{"formula": "La2AgIn", "sg": "Fm-3m", "xc": "r2SCAN meta-GGA", "average partial charge on lanthanum by Bader partitioning [e]": 1.28, "average partial charge on silver by Bader partitioning [e]": -1.07, "average partial charge on indium by Bader partitioning [e]": -1.50}
{"formula": "Sc8P3OS4", "sg": "R-3m", "xc": "r2SCAN meta-GGA", "average partial charge on scandium by Bader partitioning [e]": 1.67, "average partial charge on phosphorus by Bader partitioning [e]": -1.92, "average partial charge on oxygen by Bader partitioning [e]": -1.55, "average partial charge on sulfur by Bader partitioning [e]": -1.52}
{"formula": "double perovskite Ca2CrMoO6", "xc": "r²SCAN+U", "average partial charge on calcium by Bader partitioning [e]": 1.60, "average partial charge on chromium by Bader partitioning [e]": 1.90, "average partial charge on molybdenum by Bader partitioning [e]": 2.62, "average partial charge on oxygen by Bader partitioning [e]": -1.29}
{"formula": "ScNbMn4", "sg": "R3m", "xc": "r2SCAN meta-GGA", "average partial charge on scandium by Bader partitioning [e]": 1.47, "average partial charge on niobium by Bader partitioning [e]": 0.37, "average partial charge on manganese by Bader partitioning [e]": -0.46}
{"formula": "MgHfZn3", "sg": "Cmcm", "xc": "r2SCAN meta-GGA", "average partial charge on magnesium by Bader partitioning [e]": 1.49, "average partial charge on hafnium by Bader partitioning [e]": 1.32, "average partial charge on zinc by Bader partitioning [e]": -0.93}
{"formula": "Ba2LaNpO6", "sg": "P21/c", "xc": "r²SCAN+U", "average partial charge on barium by Bader partitioning [e]": 1.57, "average partial charge on lanthanum by Bader partitioning [e]": 2.11, "average partial charge on neptunium by Bader partitioning [e]": 2.65, "average partial charge on oxygen by Bader partitioning [e]": -1.32}
{"formula": "Dy3NiAlS7", "sg": "P6_3", "xc": "r2SCAN meta-GGA", "average partial charge on dysprosium by Bader partitioning [e]": 1.99, "average partial charge on nickel by Bader partitioning [e]": 0.81, "average partial charge on aluminum by Bader partitioning [e]": 2.36, "average partial charge on sulfur by Bader partitioning [e]": -1.31}
{"formula": "BaN4", "sg": "P-1", "xc": "r2SCAN meta-GGA", "average partial charge on barium by Bader partitioning [e]": 1.49, "average partial charge on nitrogen by Bader partitioning [e]": -0.37}